DFT results

ordered La3BiTe1.5S0.5 (space group No. 12); r2SCAN+rVV10; mean Bader basin volume (La) 24.8 Å³; mean Bader basin volume (Bi) 44.5 Å³; mean Bader basin volume (Te) 43.4 Å³; mean Bader basin volume (S) 30.6 Å³
NdCo9Si2 (space group I41/amd); DFT-r2SCAN; energy of formation -0.19 eV per atom
LiFe(SO4)2 (space group No. 4); r2SCAN+U; nearest neighbours (S–O) 1.43 Å; nearest neighbours (Li–O) 1.86 Å; nearest neighbours (Fe–O) 1.99 Å
In6Ga5Sn (space group No. 12); DFT-r2SCAN; states at the Fermi level per eV per atom of its element (In 5s) 0.095; states at the Fermi level per eV per atom of its element (In 5p) 0.27; states at the Fermi level per eV per atom of its element (Ga 4s) 0.085; states at the Fermi level per eV per atom of its element (Ga 4p) 0.34; states at the Fermi level per eV per atom of its element (Sn 5s) 0.068; states at the Fermi level per eV per atom of its element (Sn 5p) 0.49
Fe5NiPt6 (space group No. 65); DFT-r2SCAN; calculated band gap with spin-orbit coupling 0.00 eV
Sm2Te5 (space group Cmcm); r2SCAN+rVV10; permittivity at 633 nm (ε1) 0.66; permittivity at 633 nm (ε2) 3.2
ScMgHf (space group P4/nmm); DFT-r2SCAN; absorption of a small sphere in water (400 to 700 nm) 19 μm²/μm³; absorption of a small sphere in water (700 to 1350 nm) 4.6 μm²/μm³
C10H16N4O8P2 (space group No. 2); r2SCAN+rVV10; calculated least direct gap 2.26 eV